Calculated properties

| crystal | system | method | remark | result |
|---|---|---|---|---|
| Ge•(Si₂Ge) dangling bond near the relaxed Si₀.₂₅Ge₀.₇₅(001)/SiO₂ boundary | 1.4 Å into the Si0.25Ge0.75 from interface 1, total charge 0, reaction: Ge• + NH3 → Ge-NH2 + H | LC-ωPBE + transition-state theory with a kT/h prefactor | one path at one site in one model; the bonds that change differ from those named; the released atom ends up bonded, not free; an end point may not be fully relaxed; the products have a lower arrangement; not checked against measurements | log10 of the zero-point-corrected reverse rate per second (at 125 °C) -1.0; log10 of the zero-point-corrected reverse rate per second (at 400 °C) 4.9 |
| tetragonal (P42/nmc) phase of Hf₀.₅Zr₀.₅O₂ doped with La on 12.5% of cation sites, with 3.12% of the O sites vacant for charge compensation | film constrained in plane to the (111) net of the polar phase, biaxially strained by +2%, own lowest-energy orientation, alloy modeled by one Hf₁₄Zr₁₄La₄O₆₂ SQS | LDA | the same calculation in r2SCAN+rVV10 missed its lab check; the polar phase is strongly distorted; the tetragonal cell is distorted, and is tetragonal only on average | energy relative to the polar Pca21 film -46.0 meV per formula unit |
| hydrogenated amorphous silicon carbide (SiC:H) with 42% H (modelled as Si40C44H60) | reaction Si-CH3 + HBr → Si-Br + CH4 of one molecule with one Si-CH3 bond, at one 1.87 Å bond picked for a low transition state, with the attacked Si bonded to 1 H and 3 C, and the leaving C to 3 H and 1 Si at angles of 107°, 112° and 114° to the bond, before the molecule comes | r2SCAN+rVV10 | the glass is a bond-switching model | Bader charge of the attacked Si 2.70 e; Bader charge of the leaving C -0.74 e |
| amorphous InGaZnO₄ surface carrying 6.9 × 10¹⁴ OH/cm² | band of the Ga-O stretch of OH bonded to Ga (one mode per cell) at the reacting site after the step O-AlCl2* + H2O → O-AlCl(OH)* + HCl (earlier: AlCl3 monomer binds at O-H and loses Cl as HCl), in-plane cell area of 1.2 nm² | PBEsol | one small patch, and a learned potential made the glass; the product may have lower forms | mean length of the stretching bonds 1.834 Å |